Simulation summary

Si0.5Ge0.5(100)-(2×1), with one H on each dimer atom, then modified (added O: 13.1 per nm²), recoil ejection of H from the surface, kick along the outward normal to the H atom, which has 1 H-O bond to the surface and is outermost, 1.22 nm² cell at 0 K, one trajectory after a recoil of 6.822 eV
functional: r²SCAN molecular dynamics
height gained by the hydrogen atom after 1.53 fs: 0.54 angstrom
height gained by the hydrogen atom after 3.34 fs: 1.04 angstrom
height gained by the hydrogen atom after 6.22 fs: 1.52 angstrom
height gained by the hydrogen atom after 12.96 fs: 2.01 angstrom

initially bare W(110), then modified (added H: 21.2 per nm²), recoil ejection of H from the surface, kick along the outward normal to the H atom, which has 2 H-W bonds to the surface and is outermost, 0.85 nm² cell at 0 K, one trajectory after a recoil of 2.985 eV
functional: r²SCAN molecular dynamics
height gained by the hydrogen atom after 2.34 fs: 0.53 angstrom
height gained by the hydrogen atom after 5.26 fs: 1.06 angstrom
height gained by the hydrogen atom after 9.69 fs: 1.57 angstrom
height gained by the hydrogen atom after 16.59 fs: 2.08 angstrom
height gained by the hydrogen atom after 24.11 fs: 2.51 angstrom